{"compound": "pristine Si0.5Ge0.5(100) with buckled dimers in a p(2×2) arrangement", "system": "Sn atom (in C6H18N3Sn; bonded to 3 N, and to Ge of the surface) of reacted Sn(NMe2)4 (split into C6H18N3Sn (on Ge and Si) and C2H6N (on Si)), adsorbate coverage of 0.82 per nm²", "method": "HSE06 ΔSCF on r2SCAN+rVV10 geometries", "remark": "not checked against measurements; one random arrangement of the alloy; other products may be lower", "chemical shift of the Sn 3d5/2 binding energy relative to Sn bonded to 4 N in gaseous Sn(NMe2)4 [eV]": -0.18}